Calculated properties

According to r²SCAN + Boltzmann transport with a constant mean free path, Sn3PdBa (I4mm, no. 107) (r2SCAN structure) (remark: this method missed its lab check; the bands' parts of the mean Hall coefficient nearly cancel, so unequal scattering could change even its sign) has an apparent carrier density from the size of the mean Hall coefficient at 295 K of 5.03 ×10²² cm⁻³ and a Hall mobility at 295 K per nm of mean free path of 0.626 cm²/(V s).
At the LAK + Boltzmann transport with a constant mean free path level, IrTa (Pmma, no. 51) (r2SCAN structure, axes b < c < a) (remark: the same calculation in r2SCAN missed its lab check) shows an apparent carrier density from the size of the mean Hall coefficient at 295 K of 28.9 ×10²² cm⁻³ and a Hall mobility at 295 K per nm of mean free path of 0.242 cm²/(V s).
At the r²SCAN + Boltzmann transport with a constant mean free path level, OsO2 (P42/mnm) (r2SCAN structure) (remark: this method missed its lab check) shows an apparent carrier density from the size of the mean Hall coefficient at 295 K of 1.50 ×10²² cm⁻³ and a Hall mobility at 295 K per nm of mean free path of 2.49 cm²/(V s).
According to LAK + Boltzmann transport with a constant mean free path, Cu3Ti-type SnCu3 (r2SCAN structure, axes a < c < b) (remark: the same calculation in r2SCAN missed its lab check) has an apparent carrier density from the size of the mean Hall coefficient at 295 K of 5.22 ×10²² cm⁻³ and a Hall mobility at 295 K per nm of mean free path of 1.23 cm²/(V s).
According to r²SCAN+SOC + Boltzmann transport with a constant mean free path, CdRuY4 (F-43m, no. 216) (r2SCAN structure) (remark: the same calculation in r2SCAN missed its lab check) has an apparent carrier density from the size of the mean Hall coefficient at 295 K of 3.44 ×10²² cm⁻³ and a Hall mobility at 295 K per nm of mean free path of 0.281 cm²/(V s).
At the HSE06 + Boltzmann transport with a constant mean free path level, YB6 (Pm-3m) (r2SCAN structure) (remark: the same calculation in r2SCAN missed its lab check) shows an apparent carrier density from the size of the mean Hall coefficient at 295 K of 3.90 ×10²² cm⁻³ and a Hall mobility at 295 K per nm of mean free path of 1.01 cm²/(V s).
At the LAK + Boltzmann transport with a constant mean free path level, epsilon-ZrH2 (r2SCAN structure) (remark: the same calculation in r2SCAN missed its lab check) shows an apparent carrier density from the size of the mean Hall coefficient at 295 K of 1.59 ×10²² cm⁻³ and a Hall mobility at 295 K per nm of mean free path of 2.05 cm²/(V s).
According to r²SCAN+SOC + Boltzmann transport with a constant mean free path, Ru2LuSi2 (I4/mmm, no. 139) (r2SCAN structure) (remark: the same calculation in r2SCAN missed its lab check) has an apparent carrier density from the size of the mean Hall coefficient at 295 K of 3.99 ×10²² cm⁻³ and a Hall mobility at 295 K per nm of mean free path of 1.19 cm²/(V s).
According to r²SCAN + Boltzmann transport with a constant mean free path, AlHf3N (Cmcm, no. 63) (r2SCAN structure, axes a < c < b) (remark: this method missed its lab check; so anisotropic that a polycrystal's value can lie far from the mean) has an apparent carrier density from the size of the mean Hall coefficient at 295 K of 1.38 ×10²² cm⁻³ and a Hall mobility at 295 K per nm of mean free path of 2.94 cm²/(V s).
At the HSE06 + Boltzmann transport with a constant mean free path level, zvyagintsevite (PbPd3) (r2SCAN structure) (remark: the same calculation in r2SCAN missed its lab check) shows an apparent carrier density from the size of the mean Hall coefficient at 295 K of 0.134 ×10²² cm⁻³ and a Hall mobility at 295 K per nm of mean free path of 8.77 cm²/(V s).
According to r²SCAN + Boltzmann transport with a constant mean free path, Ir2La (Fd-3m, no. 227) (r2SCAN structure) (remark: this method missed its lab check; the bands' parts of the mean Hall coefficient nearly cancel, so unequal scattering could change even its sign) has an apparent carrier density from the size of the mean Hall coefficient at 295 K of 2.02 ×10²² cm⁻³ and a Hall mobility at 295 K per nm of mean free path of 0.994 cm²/(V s).
According to PBEsol + Boltzmann transport with a constant mean free path, Cu6TlS4 (I4/mmm, no. 139) (r2SCAN structure) (remark: the same calculation in r2SCAN missed its lab check; so anisotropic that a polycrystal's value can lie far from the mean) has an apparent carrier density from the size of the mean Hall coefficient at 295 K of 0.871 ×10²² cm⁻³ and a Hall mobility at 295 K per nm of mean free path of 2.01 cm²/(V s).
At the LAK + Boltzmann transport with a constant mean free path level, In2Bi (P63/mmc) (r2SCAN structure) (remark: the same calculation in r2SCAN missed its lab check; without dispersion, so weakly bound layers or chains may lie too far apart) shows an apparent carrier density from the size of the mean Hall coefficient at 295 K of 1.52 ×10²² cm⁻³ and a Hall mobility at 295 K per nm of mean free path of 2.95 cm²/(V s).
According to r²SCAN + Boltzmann transport with a constant mean free path, A15 V3Sb (r2SCAN structure) (remark: this method missed its lab check; the bands' parts of the mean Hall coefficient nearly cancel, so unequal scattering could change even its sign) has an apparent carrier density from the size of the mean Hall coefficient at 295 K of 0.874 ×10²² cm⁻³ and a Hall mobility at 295 K per nm of mean free path of 2.30 cm²/(V s).
According to LAK + Boltzmann transport with a constant mean free path, TaRuSi (Ima2) (r2SCAN structure, axes c < a < b) (remark: the same calculation in r2SCAN missed its lab check; so anisotropic that a polycrystal's value can lie far from the mean) has an apparent carrier density from the size of the mean Hall coefficient at 295 K of 0.711 ×10²² cm⁻³ and a Hall mobility at 295 K per nm of mean free path of 3.33 cm²/(V s).
At the PBEsol + Boltzmann transport with a constant mean free path level, RhTi2 (I4/mmm, no. 139) (r2SCAN structure) (remark: the same calculation in r2SCAN missed its lab check) shows an apparent carrier density from the size of the mean Hall coefficient at 295 K of 8.23 ×10²² cm⁻³ and a Hall mobility at 295 K per nm of mean free path of 0.518 cm²/(V s).